Within r2SCAN+rVV10, anatase TiO2 with 1 La for Ti and 1 interstitial Li in 8 formula units (lowest arrangement found, stress-free, space group P1, the ideal anatase cell's axes a ≤ b) (remark: not checked against measurements; includes local shifts around the defects) is found to have a mean polar displacement of Ti along a of 0.032 Å, a mean polar displacement of Ti along b of 0.028 Å and a mean polar displacement of Ti along c of 0.066 Å.
Mg-substituted ZnO in the zinc blende structure, with a Mg cation site fraction of 50% (stress-free, Zn24Mg24O48 SQS supercell, one configuration) was studied in LDA (remark: not checked against measurements), where its energy relative to the wurtzite phase equals 32.3 meV per formula unit.
The etch step (*Si)GeF3 + HF(g) → *SiH + GeF4(g) (HF breaking the last Ge-Si back bond; once the site has reacted with 2 F2) on Si0.5Ge0.5(100)-(2×1) with its dimer atoms each bearing one F (four-coordinate germanium site, initial bond distances 1.70, 1.74 and 1.75 Å to fluorine and 2.38 Å to silicon, 1.22 nm² cell) was studied in HSE06-D3(BJ)//r2SCAN+rVV10 (remark: r2SCAN+rVV10 missed its lab check on barriers; one random arrangement of the alloy), where its activation barrier (from the adsorbed state) equals 2.19 eV, its transition-state energy (relative to the separated reactants) equals 1.95 eV, its reverse barrier (from the adsorbed products) equals 2.35 eV and its overall barrier (largest rise from any state to a later one, desorption included) equals 2.19 eV.
Within rev-vdW-DF2, P on S's site beside a vacancy of S across the layer in free-standing monolayer 2H-WS2 (remark: not checked against measurements) is found to have a binding energy (positive if they attract) (between neutral defects) of 0.07 eV.
The complex formed by Hf incorporated on the In sublattice and an O monovacancy in IGZO (InGaZnO4) in #10 (ordered cation sublattice, In site [6 O, avg. 2.19 Å] and O site [1 Ga + 3 In, avg. 2.15 Å], net moment 1 μB (charge +2) and 0 μB (charge +1), charge +1 in a metastable configuration) was studied in HISS (remark: one charge is never the lowest (negative U); the pair isn't bound at some charges; such values missed their lab check), where its relaxation energy (charge +2, from the geometry of charge +1) equals 1.26 eV, its Huang Rhys factor (charge +2, from the geometry of charge +1) equals 55, its effective phonon energy (charge +2, along the +2/+1 configuration coordinate) equals 19 meV, its relaxation energy (charge +1, from the geometry of charge +2) equals 0.97 eV, its Huang Rhys factor (charge +1, from the geometry of charge +2) equals 38 and its effective phonon energy (charge +1, along the +2/+1 configuration coordinate) equals 20 meV.
Within r2SCAN+rVV10, layered hexagonal (held flat) GaN with Ti on 18.8% of the cation sites and compensating vacancies on 6.25% of the cation sites (stress-free, one quasi-random Ga36Ti9N48 cell) is found to have an effective coordination number of Ga of 3.9, a mean bond length of Ga of 1.963 Å, an effective coordination number of Ti of 4.1, a mean bond length of Ti of 1.952 Å, an effective coordination number of N of 3.7 and a mean bond length of N of 1.961 Å.
the gas-phase electron-impact dissociative ionization Ru(CO)4(N2) + e⁻ → CO⁺ + Ru(CO)3(N2) + 2e⁻ was studied in PBE0-D3(BJ)//ωB97X-D3(BJ) (remark: not checked against measurements), where its thermochemical threshold energy at 0 K equals 15.23 eV.
One H2O molecule in amorphous SiOₓ with x = 1.75 (modelled as Si40O70) (at one cell's lowest site, centred 2.71 Å from the nearest atom of the undisturbed glass, closest contact H to O 2.06 Å) was studied in r2SCAN on r2SCAN+rVV10 geometries (remark: not checked against measurements; the glass is a bond-switching model), where its solution energy (from the free gas, negative if bound) equals -0.50 eV.
N on C's site in B4C in Cm (on the 2a site with 4 B neighbours at a mean 1.56 Å) was studied in HSE06 (remark: the host's gap may be too narrow; this method missed its lab check), where its transition level above valence band (+1/-1) equals 2.63 eV and its transition level below conduction band (+1/-1) equals 1.16 eV.
A surface Si atom (bonded to 3 N, and to N of the adsorbate; 1.4 Å below the adsorbate-free surface's top heavy atom) beside intact adsorbed Sn(NMe2)4 on amorphous Si3N4 (NH2: 4.3 nm⁻², NH: 4.3 nm⁻²) (surface concentration Γ = 0.86 nm⁻²) was studied in r2SCAN ΔSCF on r2SCAN+rVV10 geometries (remark: its lab check passed, but had no case like this; one small patch, and a learned potential made the glass; the surface is metastable, as it has a lower form; partly dissociated, with a bond stretched by over 18%; a bond of the surface opens), where its core-level Si 2p3/2 binding energy (from the vacuum level of the adsorbate-free surface, calibrated to one measured line) equals 106.11 eV, its core-level Si 2p3/2 binding-energy shift (relative to the substrate's own line) equals 0.88 eV, its initial-state part of the Si 2p3/2 shift (relative to the substrate's own line) equals 0.84 eV and its final-state (screening) part of the Si 2p3/2 shift (relative to the substrate's own line) equals 0.04 eV.
Al(CH3)-covered Ru(10-15) (surface cell area 1.35 nm²) was studied in rev-vdW-DF2 (remark: not checked against measurements), where its mean formation energy per adsorbate (0.7 per nm², against Al(s), CH4(g) and H2(g)) equals -1.69 eV, its mean formation energy per adsorbate (3.0 per nm², against Al(s), CH4(g) and H2(g)) equals -1.58 eV, its mean formation energy per adsorbate (4.4 per nm², against Al(s), CH4(g) and H2(g)) equals -1.54 eV, its mean formation energy per adsorbate (8.9 per nm², against Al(s), CH4(g) and H2(g)) equals -1.21 eV and its mean formation energy per adsorbate (11.8 per nm², against Al(s), CH4(g) and H2(g)) equals -0.88 eV.
Within r2SCAN+rVV10, a single sulfur atom on the (111) face of copper (remark: not checked against measurements) is found to have an adsorption energy from the free atom (negative if bound) of -4.603 eV.
Within harmonic transition-state theory on rev-vdW-DF2, the reaction SiH2N(CH3)2* → N(CH3)2* + SiH2* on Si-terminated tetragonal MoSi2(112) (remark: this method missed its lab check on barriers) is found to have a log10 of the forward rate constant in s⁻¹ (200 °C) of 8.5, a log10 of the forward rate constant in s⁻¹ (300 °C) of 9.3, a log10 of the forward rate constant in s⁻¹ (400 °C) of 9.9 and a log10 of the backward rate constant in s⁻¹ (300 °C, per site at unit coverages) of 8.4.
the gas-phase reaction CF2CCHC(CF2)OH → CF2CCC(CF2)OH + H was studied in a collision-limit estimate on r2SCAN-D4//PBE0-D3(BJ) with Lindemann falloff (remark: not checked against measurements), where its log10 of an upper bound on the rate constant in s⁻¹ (300 °C, in 100 Pa of N2) equals -14.7.
Within r2SCAN+rVV10, the band of the bend of OH bonded to two Hf (the highest in wavenumber of 5 such; 2 modes per cell) at the reacting site after the step (O)2HfCl2* + H2O → (O)2HfCl(OH)* + HCl (earlier: HfCl4 binds at O-H and loses Cl as HCl, then the grafted group loses Cl as HCl to another O-H) on hydroxylated m-HfO2(-111) with 2.3 terminal and 2.3 bridging OH groups per nm² (cell area 1.3 nm²) (remark: not checked against measurements; the product may have lower forms) is found to have an infrared intensity (per cell, field normal to the surface) of 1.8 km/mol.
Within LC-ωPBE-D3(BJ)/SMD//B3LYP-D4 with no outer waters and a literature proton hydration energy, the protolytic equilibrium [Ru(HO2)(OH)3(H2O)2] ⇌ [Ru(HO2)(OH)4(H2O)]⁻ + H⁺ in aqueous medium (ligand, in any protonation state: peroxide) (remark: the same calculation in ωB97M-V/SMD missed its lab check; the method's mean absolute error on like measurements is 4.1 log units) is found to have a pKa at 25 °C of 8.1.
An O atom (neighbours Ga at 1.94 Å (which has 6 O), In at 2.16 Å (6 O), In at 2.26 Å (6 O), In at 2.55 Å (6 O)) in amorphous multicomponent oxide with In, Ga and Zn cations in a mole ratio of 4:1:1 (defect-free, melt-quenched sample 4, broadened by 1 eV, energy scale aligned to the experimental peak of ZnO) was studied in r2SCAN with a full core hole (remark: not checked against measurements; a learned potential made the glass), where its peak cross-section of the O K-edge absorption (1st of 2 peaks) equals 0.92 Mb and its peak cross-section of the O K-edge absorption (2nd of 2 peaks) equals 0.79 Mb.
the reaction cyclo[C(CH3)CH2CH2CHCH]* → MeCpH* + H* on Ir(111) (MeCpH: 1-methylcyclopentadiene) was studied in optB88-vdW//rev-vdW-DF2 (remark: the same calculation in rev-vdW-DF2 missed its lab check), where its activation barrier from the adsorbed reactant equals 0.39 eV.
a free-standing (111) slab of polar orthorhombic (Pca21) Hf0.5Zr0.5O2 with 5 cation layers (P ∥ c, alternating Hf/Zr planes, 4 O_ads (peroxo) per face per 45 Å²) was studied in one-shot HSE06 on r2SCAN+rVV10 orbitals and geometries (remark: not checked against measurements; includes the effect of the field from its faces' net charge), where its excess energy per surface area (mean of both faces, relative to the crystal and free O2 at 0 K) equals 2.313 J/m², its energy relative to the bulk monoclinic (P21/c) phase and free O2 at 0 K equals 721.5 meV per cation and its energy change from the bare film (per O added as a peroxide, taking up O2, negative if favorable) equals 0.721 eV.
gaseous CFClI (name: chlorofluoroiodomethyl radical) was studied in binary-encounter-Bethe (BEB) theory on Hartree-Fock orbitals with an ωB97M-V threshold (remark: not checked against measurements), where its peak total electron-impact ionization cross section equals 10.2 Å² and its electron energy at the peak of the ionization cross section equals 72 eV.
Within r2SCAN on r2SCAN+rVV10 geometries, an O atom (in CHO2; bonded to C, and to Mg of the surface; accepting an H bond from O; one of 2 alike) of reacted HCOOH (split into CHO2 (on Mg) and H (on O)) on clean MgO(100) (surface concentration Γ = 0.71 nm⁻²) (remark: other products may be lower) is found to have a Bader charge of O (ground state) of -1.30 e, a Bader charge of O (with the core hole, counting its charge) of -0.72 e, an adsorbate's gain of Bader electrons with the core hole (which overstates the charge transfer) of 0.11 and a range of the initial-state O 1s shifts over the like atoms (highest less lowest) of 0.07 eV.
an isolated neutral Ti–Zr atom pair (lowest state identified, negative values mean the zirconium end is negative) was studied in scalar-relativistic r2SCAN, where its dipole moment (1.2 Å apart) equals 0.14 D, its dipole moment (1.3 Å apart) equals -0.16 D, its dipole moment (1.4 Å apart) equals -0.34 D, its dipole moment (1.5 Å apart) equals -0.39 D, its dipole moment (1.6 Å apart) equals -0.33 D and its dipole moment (1.8 Å apart) equals 0.03 D.
the gas-phase dissociation Ti(NEt2)2 → Ti(NEt2) + NEt2 was studied in B2GP-PLYP-D3(BJ)//ωB97X-D3(BJ) (remark: not checked against measurements; a ground state's spin is unsure; an electronic state is unsure), where its bond dissociation energy at 0 K equals 3.65 eV.
The (110) surface of ScSi in Cmcm (outer planes as cut: Sc/Si/Si/Sc at depths of 0.0/1.0/1.6/2.7 Å, axes: 4.0 × 9.9 × 3.7 Å) was studied in RPBE//rev-vdW-DF2 (remark: not checked against measurements), where its work function equals 2.31 eV.
Within scalar-relativistic PBE0, an isolated neutral Os–Bi atom pair (lowest electronic state found, relative to the separated-atom limit) (remark: not checked against measurements) is found to have an interaction energy (1 Å apart) of 376.1 eV and an interaction energy (1.1 Å apart) of 241.6 eV.
Within PBE0-D3(BJ), gaseous ZrCl3(OMe) is found to have a dipole moment of 3.45 D, a HOMO energy of -9.17 eV, a calculated HOMO-LUMO gap of 7.32 eV, a zero-point energy of 119.1 kJ/mol, a standard entropy at 298 K of 412 J/(mol K) and a harmonic wavenumber of the strongest infrared band of 1213 cm-1.
Within ωB97X-D3(BJ), the gas-phase reaction HfCpCl3 + cyclo[CH2SiH2CH2SiH2] → Hf(CH2SiH2CH2SiH2(cyclo[CHCHCHCHCH]))Cl3 (second reactant: a molecular model of a carbosilane ring of two Si; surface modeled: a low-k organosilicate) is found to have a Hf-C distance (reacting bond in the first reactant) of 2.47 Å, a Hf-C Mayer bond order (reacting bond in the first reactant) of 1.82, a Hirshfeld charge on the Hf in the first reactant of 0.56 e, a Si-C distance (reacting bond in the second reactant) of 1.89 Å, a Si-C Mayer bond order (reacting bond in the second reactant) of 1.03 and a Hirshfeld charge on the Si at the reaction site in the second reactant of 0.34 e.
Dissolved Ti in CoSi2 in Fm-3m (rich limits set by the pure elements or spontaneous vacancies, ignoring other compounds) was studied in r2SCAN (remark: this method missed its lab check; this route is in doubt), where its equilibrium activation energy of diffusion by Co vacancies, from its most stable site (Co-rich) equals 6.59 eV and its equilibrium activation energy of diffusion by Co vacancies, from its most stable site (Si-rich) equals 4.13 eV.
the gas-phase reaction MoH2Cp2 + Si(NH2)3 → MoHCp2 + SiH(NH2)3 (second reactant: a molecular model of a K centre, which is a threefold Si with an unpaired electron; surface modeled: silicon nitride) was studied in PW6B95-D3(BJ)//ωB97X-D3(BJ) (remark: not checked against measurements), where its activation enthalpy at 298 K (from separated reactants, doublet path) equals -55.7 kJ/mol.
Within PBEsol, perovskite SrTiO3 with 3 Ba for Sr in 4 formula units (lowest arrangement found, (111) film clamped to the lattice of SrRuO3, space group Pm, pseudocubic axes a ≤ b ≤ c) (remark: not checked against measurements; for one orientation of the dopants) is found to have a lattice constant a of 3.933 Å, a lattice constant b of 3.935 Å, a lattice constant c of 3.935 Å, a volume per formula unit of 60.86 Å³, a mean bond angle at the anions that join octahedra of 174.1 degrees and a largest deviation of a cell angle from 90° of 1.0 degrees.
An In atom (with a share of the trapped electrons; neighbours O at 2.06, 2.14 and 2.19 Å; nearest metal In at 3.07 Å; 3.76 Å from the defect) at interstitial H (charge -1; as a hydroxyl; nearest metals In at 2.6 Å, In at 2.7 Å, In at 2.7 Å, In at 2.8 Å and In at 2.9 Å) in amorphous multicomponent oxide with In, Ga and Zn cations in a mole ratio of 10:1:1 was studied in r2SCAN (remark: a learned potential made the glass; it may ionize in a larger cell; metals trap two of the electrons, and in HSE06 such forms are almost never as stable as charge +1), where its gain of s electrons in the atom's sphere (relative to the same atom without the defect) equals 0.11.
A Zn atom (bonded to 5 O; to 4 O without the defect; 3.39 Å from the defect) at interstitial H (charge +1; as a hydroxyl; nearest metals Zn at 2.5 Å, In at 2.6 Å, In at 2.7 Å, In at 3.1 Å and Ga at 3.2 Å) in amorphous In-Ga-Zn oxide (In:Ga:Zn = 5:1:6) was studied in HSE06 on r2SCAN geometries (remark: such values missed their lab check; a learned potential made the glass), where its quadrupole coupling C_Q of ⁶⁷Zn equals 13.7 MHz.